First-principles data

* Sc2AlBiO6 (R3): PW91 (remark: doubtful: it includes the strain energy of another functional's geometry) energy of mixing from Sc3BiO6 and Al3BiO6 in the R3 structure -10.79 meV/atom